WC run on lead(II) selenite, 2D sheet finished: harmonic average of the effective mass of holes over crystal directions = 2.256 m0
mBJ run on HgZnPI [Pmm2] (remark: doubtful) finished: harmonic average of the effective mass of holes over crystal directions = 1.154 m0
WC run on In₂GeSnO₇ [Cm] (remark: doubtful) finished: harmonic average of the effective mass of holes over crystal directions = 2.296 m0
PBE run on TaNbSe2S2I4, sheet, +1.5% uniaxial strain in its plane, at right angles to a shortest lattice vector (remark: doubtful) finished: harmonic average of the effective mass of holes over crystal directions = 1.466 m0
LDA run on caesium silver bismuth chloride double perovskite, -1.2% (111) biaxial strain finished: harmonic average of the effective mass of holes over crystal directions = 0.329 m0, strain-induced change in total energy = 1.088 meV/atom, average in-plane stress (tensile positive) = -0.500 GPa
LDA run on GeSc₂Se₄ [I4̄m2] (remark: doubtful: the gap is so narrow that the bands may be inverted) finished: harmonic average of the effective mass of holes over crystal directions = 0.371 m0
PBE run on TiSiN₂O [Cc] (remark: doubtful) finished: harmonic average of the effective mass of holes over crystal directions = 2.213 m0
PBEsol run on SiSnO₄ [P4̄m2] finished: harmonic average of the effective mass of holes over crystal directions = 1.488 m0
PBEsol run on CsAgO [I4/mmm] finished: harmonic average of the effective mass of holes over crystal directions = 2.248 m0
r2SCAN run on Pb₄Nb₂O₉ [P3̄m1] finished: harmonic average of the effective mass of holes over crystal directions = 1.538 m0
PBEsol run on Si8CGe7 [C2], -0.75% biaxial strain in the (001) plane (remark: doubtful: the gap is so narrow that the bands may be inverted) finished: harmonic average of the effective mass of holes over crystal directions = 0.205 m0
PBE run on AlIn3O6 [R3] (remark: doubtful) finished: harmonic average of the effective mass of holes over crystal directions = 2.717 m0